Computed values

| compound | case | functional | remark | ΔEB(Ga 1s, initial state) with respect to the pristine-film Ga average [eV] | defect-induced initial-state shift in the Ga 1s binding energy of the same atom [eV] |
|---|---|---|---|---|---|
| amorphous InGaZnO4 of low density (4.75 g/cm³) | Ga atom (bonded to 4 O; 3.48 Å from the defect) at an O vacancy holding one H (charge -1; as H on metal; the missing O was bonded to 1 In, 2 Ga and 1 Zn; nearest metals Ga at 1.9 Å, Ga at 2.2 Å, In at 2.3 Å, Ga at 2.9 Å and Zn at 3.0 Å) | r2SCAN | not checked against measurements; a learned potential made the glass; metals trap two of the electrons, and in HSE06 such forms are almost never as stable as charge +1; without the cell's charged background, about 0.2 eV higher per unit of positive charge; with the core hole its sign may differ | -0.19 | -0.09 |